First-principles data

Within PBEsol, AlC₂Mo₄Ti (P6̄m2, hexagonal) is found to have a lowest q = 0 optical phonon frequency ν_opt (minus sign if imaginary) of 38.58 cm^-1. Within PET-OMat-S (machine-learned potential), CsRb3Tl2Ag2Te4 (Pm) is found to have a lowest q = 0 optical phonon frequency ν_opt (minus sign if imaginary) of 18.69 cm^-1. Within HSE06, rhombohedral BiFeO3 (R3c) is found to have a lowest q = 0 optical phonon frequency ν_opt (minus sign if imaginary) of 76.43 cm^-1. GaInRb₂S₄ (P2/m, monoclinic) was studied in r²SCAN, where its lowest q = 0 optical phonon frequency ν_opt (minus sign if imaginary) equals 58.50 cm^-1, its direction-averaged optical dielectric constant equals 5.288 and its isotropically averaged refractive index n(λ → ∞) equals 2.300.